Relaxed structures from a DFT study of B on Si's site next to Hf on Si's site in SiO2 (P3221)

They can include metastable forms and reference structures, such as a clean host or a free molecule. Learned potentials proposed many of the starting structures, and made any amorphous part.

A periodic cell (BHfO96Si46, net moment 1 μB), relaxed in HSE06:
144
Lattice="-12.4556 4.3147 0 -2.4911 -12.9442 0 7.4733 4.3147 10.9336" pbc="T T T"
Si -8.727 -6.38 0.009
Si -3.686 -6.392 0.006
Si -6.16 -2.081 0.012
Si -8.617 2.187 0.114
B -13.79 -6.287 0.215
O -12.379 -6.372 0.49
O -12.146 2.478 0.646
O -4.683 -10.376 0.67
O -9.752 -1.767 0.693
O -4.732 -1.827 0.714
O -7.162 2.427 0.748
O -7.346 -6.097 0.789
O -2.309 -6.07 0.77
O -9.866 -6.853 1.04
O -4.826 -6.829 1.055
O -12.264 -2.471 1.107
O -7.256 -2.515 1.114
O -2.212 -2.533 1.103
O -4.657 1.721 1.103
O -9.674 1.674 1.225
O -2.138 -10.732 1.352
Si -11.322 -6.589 1.692
Si -6.207 -6.55 1.835
Si -8.689 -2.254 1.804
Si -3.63 -2.236 1.819
Si -11.128 2.016 1.831
Si -6.073 1.958 1.832
Si -3.652 -10.729 1.862
Si -1.22 -6.56 1.853
O -1.717 -7.927 2.538
O -9.202 -3.616 2.487
O 0.777 -3.643 2.514
O -6.583 0.601 2.536
O -1.595 0.797 2.506
O -11.689 -7.898 2.561
O -6.655 -7.905 2.579
O -4.11 -3.566 2.589
O -11.197 -5.322 2.706
O -5.996 -5.375 2.919
O -8.556 -1.102 2.923
O 1.428 -1.117 2.927
O -3.462 -1.027 2.87
O -5.931 3.106 2.944
O -3.727 -9.601 3.02
O -1.069 -5.437 2.998
Si -10.203 -4.346 3.523
Si -7.614 -0.003 3.623
Si -2.528 0.066 3.598
Si -7.58 -8.672 3.653
Si -2.662 -8.583 3.672
Si -5.09 -4.271 3.659
Si -0.114 -4.33 3.664
Si -10.113 4.313 3.658
O -8.643 -7.657 4.307
O -11.076 -3.244 4.318
O -6.068 -3.176 4.332
O -8.539 1.144 4.271
O -3.488 1.123 4.348
O -3.531 -7.441 4.394
O -1.041 -3.219 4.365
O 1.392 1.072 4.392
O -9.299 -5.144 4.596
O -1.721 -9.332 4.748
O -1.573 -0.655 4.681
O 0.86 -5.015 4.754
O -4.196 -4.945 4.819
O -6.761 -0.678 4.808
O -9.167 3.621 4.773
O -4.156 3.635 4.803
Si -8.759 -6.449 5.363
Si 1.301 -6.404 5.443
Si -1.136 -2.011 5.424
Si -8.665 2.246 5.444
Si -3.714 -6.312 5.521
Si -6.175 -2.022 5.453
Si -3.669 2.258 5.482
Si 1.278 2.266 5.468
O -7.301 -6.182 6.001
O -4.717 -1.677 6.042
O -9.708 -1.882 6.139
O 0.287 -1.791 6.137
O -7.24 2.458 6.164
O -2.262 2.533 6.21
O 2.709 2.555 6.155
O -2.306 -6.058 6.257
O -2.223 -2.397 6.543
O -4.814 -6.8 6.597
O 0.213 -6.818 6.56
O 2.743 -2.563 6.57
O -7.167 -2.514 6.641
O -4.751 1.761 6.576
O 0.239 1.827 6.617
O -7.276 6.092 6.553
Si -6.307 -6.648 7.188
Si -3.665 -2.116 7.184
Si -1.191 -6.556 7.309
Si -8.641 -2.287 7.278
Si 1.322 -2.274 7.273
Si -6.179 1.99 7.287
Si -1.182 2.093 7.318
Si 3.77 2.073 7.27
O -4.275 4.896 7.846
O -4.214 -3.446 7.892
O -1.654 -7.926 8.016
O -9.085 -3.67 7.969
O 0.826 -3.626 7.995
O -6.645 0.615 7.999
O -1.637 0.737 8.045
O 3.274 0.717 7.978
O -6.323 -5.53 8.349
O -3.573 -0.979 8.316
O -1.033 -5.416 8.435
O 3.901 -5.439 8.398
O 1.442 -1.114 8.384
O -6.084 3.122 8.435
O 3.947 3.218 8.393
O -1.06 3.256 8.423
Si 2.424 -8.648 9.096
Si -0.096 -4.312 9.129
Si -7.571 -0.079 9.123
Si -2.62 0.039 9.11
Si 2.376 -0.015 9.096
Si -5.135 4.265 9.059
Si -0.093 4.324 9.135
Hf -5.35 -4.154 9.248
O 1.52 -7.513 9.789
O -1.034 -3.212 9.831
O -3.573 1.114 9.834
O -6.039 5.389 9.777
O 4.014 -3.293 9.9
O 1.443 1.054 9.854
O -1.027 5.413 9.864
O -6.713 -2.903 10.08
O 0.834 -5.014 10.244
O -6.581 -0.822 10.214
O -1.717 -0.708 10.212
O 3.345 -0.744 10.158
O -4.16 3.637 10.18
O 0.853 3.597 10.221
O 5.846 3.592 10.21
O -4.187 -5.053 10.469
Si 1.368 -6.375 10.921
Si 6.327 2.221 10.907
Si -3.705 2.286 10.929

A periodic cell (BHfO96Si46, charge -1), relaxed in HSE06:
144
Lattice="-12.4556 4.3147 0 -2.4911 -12.9442 0 7.4733 4.3147 10.9336" pbc="T T T"
Si -8.741 -6.371 0.019
Si -6.166 -2.066 0.004
B -13.775 -6.179 0.091
Si -8.617 2.201 0.1
O -12.361 -6.109 0.537
O -4.688 -10.355 0.664
O -9.749 -1.795 0.676
O -4.735 -1.836 0.705
O -12.147 2.438 0.658
O -7.146 2.401 0.719
O -7.344 -6.1 0.779
O -2.317 -6.1 0.761
O -4.826 -6.843 1.047
O -9.874 -6.799 1.067
O -12.254 -2.47 1.123
O -7.251 -2.522 1.107
O -2.217 -2.546 1.091
O -4.646 1.713 1.098
O -2.133 -10.881 1.243
O -9.657 1.671 1.223
Si -11.352 -6.505 1.691
Si -3.602 -10.766 1.8
Si -6.206 -6.556 1.824
Si -1.222 -6.568 1.846
Si -8.687 -2.261 1.794
Si -3.631 -2.245 1.812
Si -6.066 1.947 1.813
Si -11.111 2.006 1.832
O -11.733 -7.854 2.513
O 0.821 -3.658 2.531
O -9.183 -3.617 2.498
O -6.575 0.592 2.523
O -1.622 0.786 2.469
O -6.661 -7.907 2.575
O -1.694 -7.908 2.588
O -4.112 -3.57 2.59
O -11.166 -5.323 2.808
O -5.999 -5.376 2.904
O -8.558 -1.096 2.902
O 1.443 -1.128 2.927
O -3.469 -1.038 2.866
O -5.937 3.099 2.924
O -3.662 -9.646 2.98
O -1.068 -5.415 2.972
Si -7.591 -8.68 3.64
Si -10.156 -4.338 3.569
Si -7.608 -0.009 3.608
Si -2.532 0.068 3.577
Si -10.099 4.324 3.627
Si -2.651 -8.613 3.675
Si -5.085 -4.288 3.659
Si -0.101 -4.333 3.663
O -8.666 -7.672 4.286
O -8.529 1.137 4.261
O -3.491 1.116 4.346
O -3.562 -7.51 4.419
O -10.996 -3.228 4.383
O -6.051 -3.199 4.356
O -1.01 -3.204 4.359
O 1.403 1.047 4.41
O -9.22 -5.128 4.621
O -1.565 -0.646 4.656
O -9.122 3.628 4.722
O -1.71 -9.35 4.762
O -4.185 -4.995 4.792
O 0.851 -5.022 4.771
O -6.751 -0.695 4.779
O -4.17 3.622 4.79
Si -8.734 -6.47 5.355
Si -1.132 -1.994 5.416
Si -8.66 2.251 5.425
Si -3.714 -6.351 5.522
Si 1.334 -6.381 5.493
Si -6.169 -2.025 5.46
Si 1.282 2.245 5.477
Si -3.679 2.251 5.479
O -7.259 -6.265 5.963
O -4.715 -1.661 6.041
O -2.285 -6.094 6.222
O -9.703 -1.807 6.219
O 0.272 -1.751 6.16
O -7.247 2.434 6.174
O -2.27 2.537 6.205
O 2.708 2.532 6.176
O 2.717 -2.542 6.527
O -2.227 -2.39 6.516
O -7.26 6.09 6.545
O -4.791 -6.799 6.637
O 0.232 -6.819 6.59
O -7.175 -2.496 6.635
O -4.758 1.758 6.576
O 0.229 1.808 6.617
Si -6.305 -6.685 7.201
Si -3.673 -2.153 7.177
Si -1.187 -6.555 7.307
Si 1.322 -2.253 7.276
Si -8.611 -2.24 7.341
Si -6.187 1.962 7.305
Si -1.193 2.084 7.314
Si 3.793 2.07 7.276
O -4.197 -3.516 7.81
O -4.255 4.837 7.834
O -1.653 -7.919 8.027
O -9.071 -3.647 7.981
O 0.809 -3.597 8.001
O -6.621 0.599 8.033
O -1.669 0.731 8.031
O 3.315 0.716 8.003
O -3.564 -1.031 8.328
O -6.422 -5.586 8.352
O -1.051 -5.393 8.412
O 1.48 -1.104 8.396
O -6.098 3.117 8.434
O -1.05 3.247 8.42
O 3.972 3.227 8.384
O 3.951 -5.427 8.476
Si 2.447 -8.641 9.099
Si -0.112 -4.301 9.128
Si -2.635 0.016 9.105
Si 2.385 0.013 9.115
Si -5.133 4.245 9.054
Si -0.104 4.331 9.136
Hf -5.361 -4.196 9.207
Si -7.547 -0.03 9.229
O 1.523 -7.521 9.792
O 3.932 -3.149 9.756
O -3.583 1.096 9.825
O 1.422 1.105 9.805
O -6.029 5.381 9.766
O -1.05 5.416 9.849
O -1.053 -3.218 9.851
O -6.433 -2.866 9.985
O 0.816 -5.025 10.229
O -1.696 -0.699 10.199
O -4.165 3.615 10.181
O 0.838 3.624 10.242
O 5.849 3.582 10.217
O 3.307 -0.655 10.253
O -4.162 -5.037 10.477
O -6.715 -0.57 10.467
Si 1.377 -6.372 10.916
Si 3.769 -2.054 10.919
Si 6.334 2.21 10.902
Si -3.712 2.26 10.925

A periodic cell (BHfO96Si46, net moment 1 μB), relaxed in DD-r2SCAN (41.7% exact exchange):
144
Lattice="-12.2604 4.2471 0 -2.4521 -12.7414 0 7.3562 4.2471 10.7833" pbc="T T T"
Si -6.007 -10.483 0.013
Si -6.048 -2.012 0.013
Si -1.125 -2.013 0
Si -10.985 -1.929 0.004
B -13.686 -6.128 0.154
Si -8.455 2.135 0.153
O -12.248 -6.464 0.286
O -4.568 -10.19 0.638
O -11.916 2.483 0.623
O -2.236 -5.99 0.702
O -4.606 -1.785 0.664
O -9.553 -1.689 0.669
O -7.238 -6.018 0.771
O -6.997 2.324 0.756
O -9.746 -6.799 0.945
O -4.728 -6.705 1.068
O -7.098 -2.468 1.133
O -12.026 -2.407 1.128
O -2.127 -2.484 1.155
O -4.516 1.702 1.17
O -9.498 1.622 1.256
O -2.083 -10.582 1.364
Si -11.204 -6.55 1.553
Si -6.118 -6.478 1.816
Si -1.2 -6.474 1.817
Si -8.54 -2.232 1.783
Si -3.569 -2.221 1.803
Si -10.955 1.962 1.819
Si -3.599 -10.574 1.854
Si -5.943 1.879 1.864
O -9.097 -3.603 2.379
O 0.707 -3.623 2.436
O -1.603 0.75 2.446
O -11.575 -7.814 2.453
O -6.57 -7.847 2.503
O -1.718 -7.83 2.478
O -11.103 -5.261 2.531
O -4.101 -3.555 2.497
O -6.453 0.517 2.525
O -5.949 -5.344 2.934
O -8.427 -1.14 2.949
O -3.44 -1.059 2.892
O -3.687 -9.484 3.024
O -1.111 -5.38 2.981
O 1.379 -1.153 2.95
O -5.86 3.005 2.99
Si -10.118 -4.311 3.391
Si -7.458 -8.553 3.63
Si -2.647 -8.434 3.636
Si -0.156 -4.272 3.613
Si -5.052 -4.207 3.606
Si -7.5 -0.024 3.613
Si -2.513 0.054 3.565
Si -9.978 4.243 3.612
O -10.958 -3.193 4.179
O -6.012 -3.094 4.244
O -8.403 1.158 4.194
O -8.466 -7.508 4.277
O -3.512 -7.283 4.318
O -1.052 -3.149 4.304
O -3.454 1.125 4.285
O 1.359 1.092 4.315
O -9.245 -5.088 4.489
O -1.711 -9.14 4.726
O 0.827 -4.932 4.692
O -1.55 -0.613 4.657
O -9 3.612 4.716
O -4.139 -4.807 4.773
O -6.678 -0.644 4.833
O -4.06 3.609 4.777
Si -8.605 -6.299 5.308
Si 1.29 -6.324 5.333
Si -6.071 -1.997 5.407
Si -1.094 -1.962 5.372
Si -8.48 2.247 5.368
Si -3.567 2.241 5.428
Si 1.286 2.264 5.401
Si -3.649 -6.168 5.45
O -7.174 -5.958 5.953
O -9.517 -1.892 5.991
O 0.346 -1.772 6.028
O -4.601 -1.699 5.952
O -7.045 2.434 6.043
O 2.731 2.543 6.027
O -2.222 -5.946 6.133
O -2.138 2.494 6.087
O 0.249 -6.747 6.475
O -4.718 -6.627 6.546
O 2.776 -2.489 6.516
O -2.13 -2.34 6.525
O -7.11 6.027 6.519
O -7.019 -2.509 6.605
O -4.596 1.751 6.555
O 0.319 1.808 6.588
Si -6.193 -6.439 7.14
Si -3.583 -2.093 7.12
Si -1.153 -6.478 7.196
Si -8.505 -2.265 7.178
Si 1.343 -2.259 7.18
Si -6.043 1.965 7.206
Si -1.121 2.039 7.229
Si 3.724 2.041 7.18
O -4.225 4.899 7.748
O 0.847 -3.624 7.847
O 3.191 0.68 7.82
O -1.663 -7.835 7.864
O -8.991 -3.629 7.85
O -4.117 -3.4 7.851
O -6.533 0.609 7.896
O -1.611 0.68 7.891
O -3.561 -0.953 8.237
O -6.166 -5.364 8.326
O -1.002 -5.375 8.341
O 3.834 -5.357 8.285
O 1.403 -1.136 8.318
O -5.985 3.098 8.339
O 3.842 3.143 8.336
O -1.058 3.157 8.366
Si -5.071 4.258 8.945
Si 2.338 -8.494 8.995
Si -0.091 -4.241 8.99
Si -7.47 -0.049 9.024
Si 2.309 0.006 8.97
Si -2.602 0.074 8.984
Si -0.113 4.262 9.017
Hf -5.219 -3.993 9.273
O 1.446 -7.339 9.641
O -1.017 -3.093 9.597
O -5.983 5.374 9.635
O 3.868 -3.162 9.675
O 1.383 1.102 9.669
O -3.514 1.19 9.66
O -1.037 5.361 9.709
O -6.892 -2.905 9.956
O -1.725 -0.639 10.112
O 3.264 -0.646 10.073
O 0.833 3.606 10.129
O 5.706 3.598 10.139
O -4.111 3.669 10.085
O 0.782 -4.879 10.17
O -6.547 -0.718 10.156
O -4.07 -4.95 10.428
Si -1.241 -2.015 10.757
Si 3.719 -2.008 10.771

A periodic cell (BHfO96Si46, charge -1), relaxed in DD-r2SCAN (41.7% exact exchange):
144
Lattice="-12.2604 4.2471 0 -2.4521 -12.7414 0 7.3562 4.2471 10.7833" pbc="T T T"
Si -5.996 -10.493 -0.001
Si -8.596 -6.242 0.019
Si -10.995 -1.99 -0.001
Si -6.06 -2 0.014
B -13.567 -6.063 0.091
Si -8.467 2.197 0.109
O -12.137 -6.047 0.47
O -4.572 -10.188 0.631
O -9.548 -1.757 0.641
O -11.915 2.41 0.621
O -7.181 -6.002 0.725
O -2.228 -5.978 0.718
O -4.616 -1.786 0.663
O -6.99 2.364 0.686
O -9.683 -6.68 1.093
O -4.697 -6.729 1.085
O -7.091 -2.475 1.143
O -2.141 -2.506 1.12
O -4.528 1.694 1.142
O -12.014 -2.426 1.151
O -9.465 1.643 1.24
O -2.06 -10.694 1.273
Si -11.175 -6.422 1.661
Si -3.535 -10.613 1.787
Si -6.099 -6.475 1.803
Si -1.19 -6.475 1.827
Si -8.539 -2.244 1.782
Si -3.566 -2.224 1.793
Si -5.963 1.895 1.808
Si -10.925 1.958 1.812
O -9.063 -3.602 2.428
O -1.608 0.737 2.411
O -11.57 -7.764 2.457
O -6.587 -7.83 2.495
O -1.699 -7.811 2.521
O 0.787 -3.636 2.466
O -4.09 -3.549 2.516
O -6.5 0.543 2.469
O -11.044 -5.258 2.786
O -5.945 -5.332 2.915
O -8.453 -1.121 2.919
O -3.435 -1.056 2.876
O 1.396 -1.142 2.927
O -5.883 3.013 2.942
O -3.632 -9.53 2.981
O -1.074 -5.361 2.978
Si -10.04 -4.262 3.515
Si -2.517 0.075 3.539
Si -7.503 -8.54 3.596
Si -2.64 -8.467 3.632
Si -0.128 -4.252 3.621
Si -5.045 -4.215 3.614
Si -7.518 -0.009 3.578
Si -9.97 4.261 3.589
O -8.549 -7.499 4.202
O -8.424 1.154 4.189
O -3.541 -7.344 4.327
O -10.859 -3.114 4.273
O -5.994 -3.106 4.271
O -1.025 -3.098 4.259
O 1.346 1.073 4.327
O -3.464 1.151 4.252
O -9.13 -5.004 4.605
O -1.708 -9.153 4.742
O -1.57 -0.58 4.654
O -9.004 3.611 4.704
O -4.145 -4.863 4.765
O 0.808 -4.883 4.758
O -6.665 -0.637 4.768
O -4.128 3.617 4.764
Si -8.594 -6.335 5.294
Si 1.319 -6.249 5.419
Si -6.066 -1.969 5.399
Si -1.107 -1.935 5.354
Si -8.513 2.24 5.366
Si 1.27 2.241 5.412
Si -3.608 2.25 5.409
Si -3.652 -6.218 5.452
O -7.118 -6.139 5.869
O -4.601 -1.641 5.937
O 0.314 -1.726 6.047
O -2.214 -5.988 6.11
O -9.512 -1.772 6.102
O -7.086 2.404 6.064
O -2.184 2.516 6.085
O 2.712 2.504 6.056
O 0.265 -6.716 6.533
O 2.721 -2.497 6.495
O -2.149 -2.36 6.479
O -4.634 1.736 6.528
O -7.104 5.992 6.503
O -4.689 -6.684 6.581
O -7.025 -2.454 6.592
O 0.273 1.795 6.58
Si -6.2 -6.584 7.111
Si -3.606 -2.148 7.091
Si -1.162 -6.476 7.211
Si 1.309 -2.238 7.19
Si -6.072 1.918 7.213
Si -1.167 2.039 7.221
Si 3.74 2.021 7.184
Si -8.472 -2.212 7.251
O -4.154 -3.503 7.685
O -4.209 4.739 7.705
O -1.661 -7.84 7.877
O -8.96 -3.611 7.854
O 0.772 -3.583 7.867
O -6.529 0.558 7.903
O -1.678 0.681 7.872
O 3.226 0.67 7.86
O -6.341 -5.525 8.28
O -1.057 -5.359 8.346
O -3.54 -1.058 8.26
O 1.416 -1.121 8.331
O 3.879 3.145 8.314
O 3.854 -5.352 8.393
O -6.017 3.041 8.359
O -1.073 3.158 8.36
Si -5.075 4.19 8.938
Si 2.375 -8.497 8.988
Si -0.141 -4.235 9.014
Si -2.626 0.022 8.981
Si 2.311 0.019 8.998
Si -0.138 4.27 9.018
Hf -5.312 -4.112 9.112
Si -7.449 -0.02 9.11
O 1.462 -7.363 9.64
O 3.856 -3.058 9.603
O 1.371 1.136 9.648
O -5.965 5.336 9.608
O -1.074 -3.128 9.68
O -3.552 1.13 9.656
O -1.059 5.389 9.681
O -6.42 -2.785 9.831
O 0.775 -4.9 10.144
O -1.691 -0.636 10.096
O -4.117 3.613 10.085
O 0.795 3.618 10.148
O 5.732 3.569 10.121
O 3.228 -0.6 10.151
O -4.107 -4.904 10.397
O -6.622 -0.516 10.358
Si 3.727 -1.989 10.777
Si 6.244 2.2 10.761

A periodic cell (BHfO96Si46, net moment 1 μB), relaxed in r2SCAN:
144
Lattice="-12.2978 4.2601 0 -2.4596 -12.7802 0 7.3787 4.2601 10.8319" pbc="T T T"
Si -3.617 -6.248 0.022
Si -11.013 -1.968 0.005
Si -6.068 -2.005 0.016
Si -8.486 2.194 0.106
B -13.608 -6.181 0.207
O -12.181 -6.266 0.433
O -4.558 -10.215 0.603
O -4.6 -1.774 0.644
O -9.548 -1.732 0.633
O -11.935 2.471 0.602
O -7.17 -6.011 0.703
O -2.186 -5.96 0.701
O -6.997 2.384 0.679
O -9.682 -6.755 1.08
O -4.673 -6.733 1.141
O -12.024 -2.453 1.173
O -7.084 -2.489 1.176
O -2.121 -2.515 1.161
O -4.52 1.705 1.176
O -9.49 1.652 1.255
O -2.06 -10.661 1.378
Si -11.172 -6.53 1.673
Si -3.596 -10.635 1.835
Si -6.115 -6.498 1.824
Si -1.178 -6.494 1.845
Si -8.555 -2.255 1.797
Si -3.578 -2.241 1.808
Si -5.981 1.901 1.831
Si -10.971 1.964 1.817
O 0.753 -3.667 2.433
O -9.104 -3.639 2.409
O -1.624 0.715 2.413
O -11.565 -7.872 2.48
O -6.607 -7.886 2.479
O -1.732 -7.872 2.463
O -4.12 -3.596 2.492
O -6.52 0.524 2.479
O -11.11 -5.305 2.748
O -3.473 -1.085 2.929
O -3.705 -9.547 3.031
O -6.005 -5.366 2.972
O -1.099 -5.409 3.038
O 1.364 -1.162 2.97
O -8.494 -1.143 2.969
O -5.933 3.019 2.988
Si -10.111 -4.282 3.5
Si -7.534 -8.557 3.618
Si -2.67 -8.47 3.639
Si -0.144 -4.259 3.637
Si -5.083 -4.22 3.631
Si -7.551 -0.005 3.61
Si -2.544 0.067 3.571
Si -10.02 4.259 3.632
O -8.573 -7.478 4.21
O -10.983 -3.123 4.215
O -8.471 1.18 4.199
O -3.56 -7.301 4.296
O -6.043 -3.081 4.261
O -1.063 -3.095 4.262
O 1.326 1.116 4.299
O -3.503 1.171 4.254
O -9.21 -4.989 4.644
O -1.573 -0.552 4.707
O -1.726 -9.137 4.769
O 0.821 -4.867 4.784
O -4.169 -4.816 4.821
O -6.697 -0.603 4.842
O -9.072 3.643 4.794
O -4.142 3.663 4.811
Si -8.627 -6.321 5.331
Si 1.305 -6.281 5.398
Si -6.077 -1.963 5.427
Si -1.089 -1.931 5.379
Si -8.53 2.254 5.408
Si -3.606 2.275 5.432
Si 1.277 2.274 5.422
Si -3.654 -6.201 5.467
O -7.14 -6.081 5.919
O -9.512 -1.839 6.025
O 0.372 -1.741 6.028
O -4.586 -1.645 5.952
O 2.745 2.538 6.042
O -2.198 -5.974 6.121
O -7.068 2.455 6.058
O -2.155 2.54 6.081
O -4.684 -6.711 6.606
O 0.287 -6.749 6.565
O 2.789 -2.534 6.587
O -2.106 -2.36 6.553
O -4.609 1.74 6.586
O 0.306 1.796 6.621
O -7.11 6.004 6.56
O -7.006 -2.483 6.661
Si -6.201 -6.58 7.142
Si -3.588 -2.137 7.126
Si -1.161 -6.51 7.238
Si -8.518 -2.27 7.224
Si 1.327 -2.273 7.217
Si -6.074 1.95 7.23
Si -1.158 2.035 7.245
Si 3.738 2.019 7.208
O -4.152 -3.512 7.733
O -4.225 4.782 7.748
O 3.2 0.642 7.848
O -1.678 -7.899 7.872
O -9.003 -3.667 7.862
O 0.781 -3.648 7.859
O -6.575 0.56 7.884
O -1.684 0.651 7.872
O -6.28 -5.5 8.34
O -3.585 -1.063 8.332
O -1.074 -5.411 8.416
O 3.793 -5.387 8.371
O 1.378 -1.161 8.389
O -6.044 3.049 8.418
O -1.101 3.14 8.42
O 3.844 3.13 8.378
Si 2.344 -8.527 9.025
Si -0.145 -4.254 9.041
Si -7.517 -0.05 9.049
Si -2.636 0.039 9.022
Si 2.299 0 9.022
Si -5.1 4.225 8.991
Si -0.144 4.271 9.05
Hf -5.289 -4.084 9.162
O -6.013 5.387 9.64
O 1.432 -7.356 9.653
O 3.903 -3.154 9.741
O -1.085 -3.106 9.664
O 1.361 1.125 9.693
O -3.578 1.166 9.681
O -1.077 5.412 9.702
O -6.658 -2.825 9.957
O 0.78 -4.872 10.215
O -6.551 -0.711 10.207
O -1.708 -0.605 10.172
O 3.262 -0.625 10.157
O 0.804 3.643 10.199
O 5.731 3.622 10.19
O -4.135 3.669 10.164
O -4.118 -4.908 10.431
Si 1.357 -6.249 10.829
Si -1.222 -1.994 10.83
Si 6.256 2.232 10.818
